Calculated properties

## RbKO [P4/nmm, tetragonal]
r²SCAN results
theoretical band gap: 2.18 eV

## Li3Ca2Cu2As3 [P63/mmc]
r2SCAN+rVV10 results
theoretical band gap: 0.10 eV

## MgZnTe2 [I-42d, tetragonal]
HSE results
theoretical band gap: 2.79 eV

## NbVF6 [Fm-3m, cubic]
HSE results
theoretical band gap: 1.84 eV

## Mn2TaAs2F3 [Cm, monoclinic]
HSE results
theoretical band gap: 0.68 eV

## Ni2TeSe3 [P21]
r²SCAN results
theoretical band gap: 0.00 eV

## La4PdO7 [C2/m, monoclinic]
r²SCAN results
theoretical band gap: 0.72 eV

## AgBiTe2 [P-3m1]
HSE results
theoretical band gap: 0.81 eV
measured: AgBiTe2 (rocksalt (B1), Fm-3m): band gap = 0.3 eV